DFT results

Compound	Space group	Case	Functional	VBM depth below vacuum [eV]
HfSn2S2Se4	C2/m	atomically thin sheet, 1-layer	r2SCAN+D3(BJ)	6.21
PbI2	-	Pb-site Sn in a sheet, 1 of 12 replaced	DFT-HSE06	6.63
LiTaO2	P63/mmc	(11-20) surface plane, film 7.2 angstroms in thickness	DFT-PBEsol	3.19
Zr3S2Se4	C2/m	atomically thin sheet, 1-layer	rVV10	5.88